First-principles data

[r2SCAN] CuScGaO4 (P2/m): ΔE_f = -2.3 eV atom⁻¹
[HSE06] AgBr3GeH3P (Pc, monoclinic): calculated band-gap energy = 3.6 eV